{"formula": "RbAuCl4", "sg": "C2/c", "xc": "r2SCANh", "computed direct band gap [eV]": 3.04}
{"formula": "marcasite-type RuP2", "case": "with r2SCAN cell and atomic positions", "xc": "r2SCANh", "computed direct band gap [eV]": 1.69}
{"formula": "alpha-Dy2S3", "case": "with r2SCAN cell and atomic positions", "xc": "G0W0 from PBE", "remark": "4f levels left out", "computed direct band gap [eV]": 1.78, "lab value": "band gap = 1.77 eV (orthorhombic)"}
{"formula": "CaMg2Bi2", "sg": "#164", "xc": "r2SCAN+rVV10, corrected for spin-orbit coupling", "computed direct band gap [eV]": 0.61}